Computed values

Crystal  Symmetry  Case  Functional  Remark  Result
orthorhombic TaPb2ScO6  Pmm2  -  LAK  doubtful  hole eff. mass (directional harmonic avg.) 0.673 m₀
GeBi2Te4  -  sheet, +1% biaxial strain in its plane  DFT-PBEsol  without LO-TO splitting  highest Γ-point phonon frequency 176 1/cm
CoPdSi2  P21  +3% biaxial strain in the (100) plane  DFT-r2SCAN  -  N(E) within ~0.2 eV of E_F 0.404 states/eV per atom; strain-induced change in total energy 14.37 meV atom⁻¹; average in-plane stress (σ_xx + σ_yy)/2 (tensile > 0) 6.006 GPa
orthorhombic GaIn2P2As  Imm2  -  HSEsol  -  calculated bandgap 1.31 eV